DFT-HSE06 run on defect complex V_O + 2 F near the heterointerface of a monoclinic HfO2(001) film on amorphous SiO2, within monoclinic HfO2, 0.8 Å away from interface no. 2 (remark: one site in one model; shallow levels aren't counted) finished: stable charge across the gap of monoclinic HfO2 = 0.00 e